{"formula": "Ga2Li2Na4Zn", "sg": "Cm, no. 8", "xc": "r2SCAN+D3(BJ)", "remark": "doubtful: it includes the strain energy of another functional's geometry", "energy of mixing from Na6ZnGa2 and Li6ZnGa2 in the C2/m structure [meV/atom]": 38.96}